First-principles data

compound & theory & remark & adatom adsorption energy, E$_{ads}$ = E(slab+atom) − E(slab) − E(atom) [eV] \\
\hline
one adsorbed Si atom on an Nb(110) substrate & RPBE & not checked against measurements & -4.680 \\
one adsorbed H atom on an Ag(100) substrate & RPBE & not checked against measurements & -1.847 \\